First-principles data

According to ωB97X-D3(BJ), the gas-phase protolysis transition state [HfI<sub>4</sub>···CH<sub>3</sub>C(O)OH]‡ leading to Hf(CH<sub>3</sub>C(O)O)I3 + HI (via the spin-singlet route) has a d(Hf–I) of the breaking bond of 2.97 Å, a Hf-I Mayer bond order (breaking bond) of 0.52, a d(H–O) of the breaking bond of 1.36 Å, a H-O Mayer bond order (breaking bond) of 0.26, a forming Hf–O bond length of 2.21 Å and a Mayer bond order (MBO) of the Hf–O bond being formed of 0.88.